| formula | symmetry | system | method | remark | result |
|---|---|---|---|---|---|
| the aqueous cleavage of the Ge-Ge bond of Ge(GeH3)(OH)2-GeH3 (a cluster model of germanium) by water (helped by ethylenediamine) | - | 3 further explicit waters, etchant at 1 mol/L, associative path | ωB97M-V/C-PCM//B3LYP-D4 | this method missed its lab check; in ωB97M-V/SMD it lies below a neighboring minimum, so is no barrier from that side | Gibbs free energy difference ΔG at 25 °C of transition state 1 (Ge-O formation accompanied by H transfer) with respect to the sum of the isolated reactants 53.1 kJ/mol |
| dissociation of an isolated SiBrI2 molecule into SiI2 and Br⁻ upon capture of a free electron | - | - | B2GP-PLYP-D3(BJ)//ωB97X-D3(BJ) | not checked against measurements | 0 K thermochemical limit for the reaction -0.92 eV |
| melt-quenched amorphous InGaZnO4 (quench rate 3 K/ps) | - | O atom (bonded to 2 In, 1 Ga and 1 Zn; 3.71 Å from the defect) at interstitial H (charge -1; as H on metal; nearest metals In at 1.9 Å, Zn at 1.9 Å, Zn at 2.5 Å, In at 3.2 Å and In at 3.3 Å) | LAK on r2SCAN geometries | such values missed their lab check; a learned potential made the glass; usually not the lowest form at this charge; includes a lasting rearrangement of the glass | electric quadrupole coupling constant C_Q of the O-17 nucleus 1.55 MHz |
| gas-phase ligand exchange between SiH2Cl2 and Al(C2H5)3 to form SiHCl2CH2CH3 and AlH(C2H5)2 | - | - | transition-state theory with Eckart tunneling on PBE0-D3(BJ)//ωB97X-D3(BJ) | not checked against measurements | log10 rate constant (cm3 molecule-1 s-1, 100 °C, high-P limit) -22.2; log10 rate constant (cm3 molecule-1 s-1, 200 °C, high-P limit) -20.9; log10 rate constant (cm3 molecule-1 s-1, 300 °C, high-P limit) -20.0; log10 rate constant (cm3 molecule-1 s-1, 400 °C, high-P limit) -19.3 |
| Ni2BaSi2 | #63 | r2SCAN-relaxed structure, b < a < c | r2SCAN + spin-orbit coupling | - | G/A (ballistic) across (001) 0.274 ×10¹⁵ S/m²; G/A (ballistic) across (100) 0.271 ×10¹⁵ S/m²; G/A (ballistic) across (010) 0.291 ×10¹⁵ S/m²; G/A (ballistic) across (110) 0.285 ×10¹⁵ S/m²; G/A (ballistic) across (101) 0.293 ×10¹⁵ S/m²; G/A (ballistic) across (011) 0.318 ×10¹⁵ S/m² |
| amorphous SiO2 with 4.1 OH per nm² | - | reaction [C2H3O2]* + WF6 → F* + [C2H3O2]WF5 at a full inhibitor layer of acetic acid (bound by AcOH + OH* → C2H3O2* + H2O; 3.4 per nm²), less one molecule per cell,, 1.45 nm² cell, gas at 10 Pa | transition-state theory on r2SCAN+rVV10 | not checked against measurements; an unconfirmed saddle; one patch of a glass that a learned potential made; the slab has a lower form; with estimated vibrations | lg(A/s⁻¹) for the forward reaction of the adsorbed reactant, T = 400 °C 9.6; common logarithm of the forward reaction rate coefficient (per second, from the adsorbed state) at 400 °C 5.3 |
| gas-phase reaction CH3CH2CH2CH2CH3 → CH3CH2CH2CH2 + CH3 | - | - | r2SCAN+rVV10//PBE0-D3(BJ) | not checked against measurements | heat of reaction, ΔH, at 298 K 337.8 kJ/mol |
| the reaction SiH3I* → SiH3* + I* on Si-terminated C54-TiSi2(111) precovered with 15.4 Si per nm² | - | 1.36 nm² cell | optB88-vdW//rev-vdW-DF2 | the same calculation in rev-vdW-DF2 missed its lab check on clean surfaces' barriers; the surface itself rearranges; the layer rearranges into a lower form than its reference; the layer is metastable | reverse activation barrier from the separately adsorbed products 2.18 eV |
| amorphous Al2O3 with 7.2 OH per nm² | - | MoO2Cl2 adsorbed on a full inhibitor layer of aniline (bound by aniline + OH* → C6H6N* + H2O; 4.5 per nm²), 1.11 nm² cell | r2SCAN+rVV10 | one patch of a glass that a learned potential made; the slab has a lower form | nearest-neighbour distance from the molecule's Mo to inhibitor H 3.23 angstrom; z-position of the precursor Mo relative to the top heavy atom of the undisturbed layer 2.5 angstrom; Bader charge of the adsorbate -0.03 e |
| dissociation of an isolated V(O)H2 molecule into V(O)H and H⁻ upon capture of a free electron | - | - | B2GP-PLYP-D3(BJ)//ωB97X-D3(BJ) | not checked against measurements | 0 K thermochemical limit for the reaction 2.00 eV |
| In2O3 in the amorphous phase | - | O atom (bonded to 4 In; 2.36 Å from the defect) at interstitial H (charge -1; as H on metal; nearest metals In at 1.8 Å, In at 2.0 Å, In at 2.2 Å, In at 3.0 Å and In at 3.4 Å) | DFT (r2SCAN) | such values missed their lab check; a learned potential made the glass; usually not the lowest form at this charge; includes a lasting rearrangement of the glass | electric quadrupole coupling constant C_Q of the O-17 nucleus -2.66 MHz; quadrupolar asymmetry parameter ηQ 0.52 |
| the aqueous equilibrium [MoO2(C2HO4)2(H2O)2] ⇌ [MoO2(C2H2O4)(C2O4)(OH)]⁻ + H2O + H⁺ | - | ligand, in any protonation state: oxalate | PBE0-D3(BJ)/SMD//B3LYP-D4 with no outer waters and a literature proton hydration energy | the same calculation in ωB97M-V/SMD missed its lab check; the method's mean absolute error on like measurements is 4.1 log units | pK_a at 25 °C -9.2 |
| hydrogenated amorphous silicon carbide (a-SiC:H, 42 at.% H, Si40C44H60 cell) | - | reaction Si-C + NH3 → Si-NH2 + H-C of one molecule with one Si-C bond, local geometry of one 1.92 Å bond selected for an energetically low transition state: target Si linked to 1 H and 3 C, outgoing C to 4 Si with back bonds at 82°, 110° and 130° to the reacting bond | r2SCAN+rVV10 | this method missed its lab check on reaction energies; the glass is a bond-switching model; the molecule falls apart with no barrier | ΔEr with respect to the isolated gas molecule and the empty glass host (exothermic if < 0) -0.48 eV |
| GaAs(100)-(2×2), ending in As dimers with one H each | - | etch step *AsH + HBr(g) → Br (on 2 Ga) + *AsH-H (HBr splitting its H-Br bond), periodic surface cell, 1.28 nm² in area | HSE06-D3(BJ)//r2SCAN+rVV10 | not checked against measurements | binding energy of the reactant on the surface before reaction (negative if bound) -0.46 eV; E(product) − E(separated reactants) -0.84 eV |
| bare TiN(100) versus amorphous HfO2 with 6.7 OH per nm² | - | initial uptake of MoO2Cl2 after the inhibitor butanal (100 Pa; a full layer wherever it stays), p_precursor = 10 Pa | transition-state theory on optB88-vdW//r2SCAN+rVV10 (no better than guessing on published processes) | r2SCAN+rVV10 missed its lab check on sticking probabilities; first steps on ideal surfaces, not a film's selectivity; one patch of a glass that a learned potential made; the limits are for a further step that takes 1 s or no time; this approach missed its lab check on selectivity; uptake on HfO2 is rough; uptake on TiN(100) is rough | lower bound on log₁₀(r_TiN(100)/r_HfO2) at 250 °C -10.1; lower bound on log₁₀(r_TiN(100)/r_HfO2) at 400 °C -9.1; lower bound on log₁₀(r_TiN(100)/r_HfO2) at 550 °C -10.2; upper limit of lg(R_TiN(100)/R_HfO2) at T = 250 °C -8.1; upper limit of lg(R_TiN(100)/R_HfO2) at T = 400 °C -7.3; upper limit of lg(R_TiN(100)/R_HfO2) at T = 550 °C -6.6 |
| XeF2 adsorbed on Si0.5Ge0.5(100), with OH on each dimer's Si and H on its Ge, on alternate sides of the row | - | coverage 0.82 per nm², intact | r2SCAN+rVV10 | one random arrangement of the alloy; at best metastable, as a reacted form is lower in r2SCAN+rVV10 | energy cost of deforming the surface to its adsorbed geometry 0.05 eV; adsorbate distortion energy 0.01 eV; adsorbate-slab interaction energy, excluding deformation energies -0.50 eV; nonlocal vdW term of the adsorption energy -0.17 eV; zero-point energy change upon adsorption (ΔZPE) 0.01 eV; highest harmonic wavenumber of the adsorbate 541 1/cm |
| reaction of the H2F3⁻ anion with Si(OSiH3)F2–OSiH3 (model compound for SiO2) that cleaves the Si–O linkage in water | - | 3 additional explicit water molecules, 1 M etchant, associative mechanism | r2SCAN-D4/SMD//B3LYP-D4 | this method missed its lab check | Gibbs free energy barrier at 25 °C (largest rise from the reactants or any preceding minimum) 25.3 kJ/mol; base-10 logarithm of the per-bond Eyring rate in s⁻¹ at 25 °C and an etchant concentration of 1 mol L⁻¹ 8.4 |
| reaction Rh(CH2CHCH2)3(g) + 21/2 H2(g) → Rh(s) + 9 CH4(g) | - | - | optB88-vdW//rev-vdW-DF2 | this method missed its lab check, putting depositions too far uphill | electronic contribution to the reaction energy -10.36 eV; free energy change of the reaction at 200 °C, 1 bar of each gas -7.87 eV; free energy change of the reaction at 300 °C, 1 bar of each gas -7.66 eV; free energy change of the reaction at 400 °C, 1 bar of each gas -7.41 eV |
| Pd5AgP | P4/mmm | r2SCAN structure | r2SCAN + spin-orbit coupling | - | resistivity–mean free path product for transport along a, constant-λ approximation 13.3 ×10⁻¹⁶ Ω m²; ρλ along the c axis at constant λ 13.0 ×10⁻¹⁶ Ω m²; constant-mean-free-path ρλ (harmonic mean over the three principal axes) 13.2 ×10⁻¹⁶ Ω m² |
| o-Hf0.5Zr0.5O2 layer with TiN(111) contacts on both sides and a surplus of 5.6 O atoms per nm² | - | N atom (bonded to 5 Ti at 2.00 to 2.15 Å; 2.1 Å from the defect's centre; 1.1 Å into the electrode from the electrode's outer plane that the polarization points towards) (the lower in binding energy of 2 such) at a Ti vacancy (in the electrode's outer plane that the polarization points towards) in a stack | r2SCAN ΔSCF | atoms' shifts narrowly missed their lab check; one small model of the interface; the oxide has a head-to-head domain wall | BE(N 1s) from the Fermi level after calibration against a single measured line 396.92 eV; N 1s XPS peak shift on the binding-energy scale, measured from the mean position inside the defect-free electrode -0.05 eV |
| isolated neutral In–Sb atom pair | - | spin-polarized (unrestricted), lowest state found | scalar-relativistic r2SCAN | - | number of unpaired electrons (nα − nβ) at r = 2.6 Å 2 |
| gaseous Rh(OH)2⁺ | - | singlet, cation of: dihydroxorhodium | PBE0-D3(BJ)//ωB97X-D3(BJ) | a ground state's spin is unsure | singlet-to-triplet electronic energy change -0.01 eV; electronic energy of the quintet relative to the singlet 0.17 eV |
| the product complex of the gas-phase reaction Hf(CH3O)(MeCp)2(CH3) + Si(NH2)4 → Hf(MeCp)2(CH3)(NH2) + Si(NH2)3(OCH3) | - | singlet; second reactant: a molecular model of an amino group; surface modeled: silicon nitride | ωB97X-D3(BJ) | - | distance between the Si and O atoms that become bonded in the reaction 1.65 angstrom; Mayer bond order of the Si–O bond formed in the reaction 1.10 |
| amorphous SiOCN with 11% H (modelled as Si40O40N18C10H14) | - | one NO molecule, at one cell's lowest site, centred 3.13 Å from the nearest atom of the undisturbed glass, closest contact N to H 2.80 Å | rev-vdW-DF2 on r2SCAN+rVV10 geometries | not checked against measurements; the glass is a bond-switching model; the search can miss sites where the gas takes an electron or reacts | E(host + dissolved gas) − E(host) − E(free gas) -0.38 eV |